[PBEsol] tetragonal Ag2Cu2InSc2Sn (P-4m2): lowest ω_opt(Γ) (< 0 if imaginary) = 28.84 cm⁻¹
[HSE06+BSE] HP1-silicon(IV) sulfide (P21/c): Eb (lowest direct exciton) = 0.839 eV, energy of the first bright exciton = 3.881 eV, n at 589 nm including e–h interaction = 2.266
[r2SCAN] orthorhombic As2GaIn3Sb2 (Pmm2), -1.5% isotropic strain within the (001) plane: maximum first-shell bond length around arsenic = 2.657 Å, out-of-plane strain normal to (001) = 1.524 %
[PBEsol] tetragonal GaMoTi4 (P4/mcc): heat of formation = -0.07 eV per atom